Simulation summary

Compound & Space group & Functional & Result \\
\hline
orthorhombic V$_4$Cr$_2$O$_{13}$ & #69 & PBE+U & largest on-site spin moment 2.490 μ_B \\
orthorhombic Ni$_4$Pt$_2$FeCo & #47 & SCAN & net magnetization 1.17 μB/atom \\